First-principles data

SnPtS4, 2D slab, +1% biaxial strain in its plane by DFT (PBE) => electron affinity χ 4.88 eV
ordered Mo0.75W0.25S2, 2D slab, +1.6% biaxial strain in its plane by HSE06@PBE => electron affinity χ 4.10 eV